Computed values

With HSE06, we obtain for Ge substituting for Si in ilmenite-type ZnSiO3 [R-3] (1 in 8) a substitution energy of 3.24 eV.

Calculations on a Cu-on-Cr substitution (CuCr) in tetragonal Ti2CrIr2CoGa2 [P-4m2] (on 1 of 4 sublattice sites) with PBEsol (remark: doubtful) yield a substitution energy of 0.21 eV.

Calculations on a Ga-on-Sb substitution (GaSb) in orthorhombic Au3Sb2 [Ibam] (on 1 of 12 sublattice sites) with PBEsol yield a substitution energy of -0.34 eV.

With SOGGA, we obtain for a Ta-on-Ni substitution (TaNi) in hexagonal BaNiO3 [P6_3mc] (on 1 of 6 sublattice sites) (remark: doubtful: it includes the strain energy of another functional's geometry) a substitution energy of -6.05 eV.